First-principles data

[r²SCAN+rVV10] OH-functionalized 4H-SiC(0001) with one group per top-layer Si atom, gain peak (mostly the bend of OH bonded to Si) in the infrared difference spectrum (after less before, reacting groups only, field normal to the surface, 20 cm-1 line width) of the step O-H* + Hf(NMe2)4 → O-Hf(NMe2)3* + HNMe2, 1.0 nm² cell (remark: an idealized termination; the product may have lower forms): harmonic wavenumber = 1224 cm-1